dissociative electron attachment to gas-phase Ta(SH)₅ producing Ta(SH)₄⁻ and SH was studied in r2SCAN-D4//ωB97X-D3(BJ) (remark: not checked against measurements; a ground state's spin is unsure), where its thermochemical threshold E_th(0 K) equals 1.24 eV. the gas-phase dissociative ionization e⁻ + GeMe2Br2 → GeMeBr2⁺ + CH3 + 2 e⁻ was studied in ωB97M-V//ωB97X-D3(BJ) (remark: not checked against measurements), where its thermochemical threshold E_th(0 K) equals 10.77 eV.